Computed values

| crystal | symmetry | system | method | remark | ²⁰⁹Bi isotropic hyperfine parameter a [MHz] | anisotropic ²⁰⁹Bi hyperfine constant b (A∥ = a + 2b) [MHz] |
|---|---|---|---|---|---|---|
| diamond cubic Si | Fd-3m | Bi on Si's site next to Te on Si's site, charge 0, spin 1/2, about C3v symmetry, nucleus: Bi with 3 Si at 2.62 to 2.63 Å and 1 Te at 3.21 Å, part of the defect, 3.99 Å from the atom with the most spin | DD-PBE0 on HSE06 geometries | probably depends on the cell's size; rough, as it's sensitive to the k-mesh; the isotropic part lacks core polarization | -48.0 | 3.21 |